Simulation summary

- W2IrPt (space group P4/mmm, no. 123): RPA@r2SCAN relative energy vs. the Pmm2 polymorph 48.37 meV per atom